Calculated properties

With optB86b-vdW, we obtain for Ge2STe3 (space group Cm) a density of states within about 0.2 eV of the Fermi level of 0.174 states/eV per atom.
Calculations on ZnBeSi₂As₄ (space group I-4, No. 82) with r2SCAN+rVV10 yield a formation energy of -0.27 eV/atom.